Bi2ZrO4Se in P4/mmm, neutral Bi vacancy, Bi-rich by r²SCAN → formation energy 2.95 eV
InGaSeS$_{2}$(0001) in P$\bar{3}$m1 by band alignment in G0W0 (on r2SCAN's bands) (remark: about 1.8 eV more on a face of like energy) → ionisation energy by G0W0 at the most stable face 6.31 eV, electron affinity by G0W0 4.07 eV